LiRhSi2O6 (R3) / PBEsol (remark: doubtful) / mh* (harmonic average over directions) 3.025 m₀